Simulation summary

formula  space group  method  remark  highest-frequency Γ mode without LO–TO splitting [cm-1]
Pt₃SSe₃Te₂  Cm  PET-OMAD-S (machine-learned potential)  without LO-TO splitting  310